Calculated properties

Q: What does r2SCAN, for the best-conducting or the mean polarisation give for CuLuAsO (P4/nmm, No. 129)?
A: The energy of the lowest plasmon for the best-conducting or the mean polarisation is 1.93 eV.

Task: estimate the PBEsol, for the best-conducting or the mean polarisation result for Cu5LiCs2Se6 (P42/nnm, No. 134) (wavelength: 555, thickness: 200) (remark: above a zero of ε1 at 1.92 eV that is too damped to count).
Answer: energy of the lowest plasmon for the best-conducting or the mean polarisation 10.79 eV

Q: What does r2SCAN, for the best-conducting or the mean polarisation give for Ba4O3 (R-3m, No. 166)?
A: The energy of the lowest plasmon for the best-conducting or the mean polarisation is 1.96 eV.

Task: estimate the r2SCAN, for the best-conducting or the mean polarisation result for CaLaSiI3 (P-3m1).
Answer: energy of the lowest plasmon for the best-conducting or the mean polarisation 1.55 eV

Q: What does r2SCAN, for the best-conducting or the mean polarisation give for AlGa4Mg2 (I4/mmm, No. 139) (remark: above a zero of ε1 at 0.82 eV that is too damped to count)?
A: The energy of the lowest plasmon for the best-conducting or the mean polarisation is 13.72 eV.

Task: estimate the r2SCAN, for the best-conducting or the mean polarisation result for MoSnO2 (C2/m, No. 12) (remark: above a zero of ε1 at 4.54 eV that is too damped to count).
Answer: energy of the lowest plasmon for the best-conducting or the mean polarisation 12.04 eV

Q: What does r2SCAN, for the best-conducting or the mean polarisation give for Sc4SbSeBr4 (P2/c, No. 13) (remark: above a zero of ε1 at 0.29 eV that is too damped to count)?
A: The energy of the lowest plasmon for the best-conducting or the mean polarisation is 1.89 eV.

Q: What does r2SCAN, for the best-conducting or the mean polarisation give for Mo3O7F2 (Amm2, No. 38) (wavelength: 555, thickness: 200)?
A: The energy of the lowest plasmon for the best-conducting or the mean polarisation is 1.94 eV.

Q: What does r2SCAN, for the best-conducting or the mean polarisation give for Mo7NbK8O24 (Pm-3m, No. 221)?
A: The energy of the lowest plasmon for the best-conducting or the mean polarisation is 2.04 eV.

Q: What does r2SCAN, for the best-conducting or the mean polarisation give for La3PS2 (Immm)?
A: The energy of the lowest plasmon for the best-conducting or the mean polarisation is 1.78 eV.

Q: What does r2SCAN+rVV10, for the best-conducting or the mean polarisation give for In4Se (I4/m)?
A: The energy of the lowest plasmon for the best-conducting or the mean polarisation is 12.17 eV.

Q: What does r2SCAN, for the best-conducting or the mean polarisation give for GaNi2Sc7 (P42/nmc, No. 137) (wavelength: 633, thickness: 10)?
A: The energy of the lowest plasmon for the best-conducting or the mean polarisation is 13.77 eV.

Q: What does r2SCAN, for the best-conducting or the mean polarisation give for Hf7C5Cl4 (P3m1, No. 156) (remark: above a zero of ε1 at 1.65 eV that is too damped to count)?
A: The energy of the lowest plasmon for the best-conducting or the mean polarisation is 21.44 eV.

Task: estimate the r2SCAN, for the best-conducting or the mean polarisation result for Ga4MgLi2 (P63/mmc, No. 194) (remark: above a zero of ε1 at 0.77 eV that is too damped to count).
Answer: energy of the lowest plasmon for the best-conducting or the mean polarisation 13.65 eV

Task: estimate the r2SCAN, for the best-conducting or the mean polarisation result for double perovskite MoTiSr2O6 (Fm-3m, No. 225).
Answer: energy of the lowest plasmon for the best-conducting or the mean polarisation 0.82 eV

Q: What does r2SCAN+rVV10, for the best-conducting or the mean polarisation give for rock-salt YTe (Fm-3m) (remark: above a zero of ε1 at 2.34 eV that is too damped to count)?
A: The energy of the lowest plasmon for the best-conducting or the mean polarisation is 16.10 eV.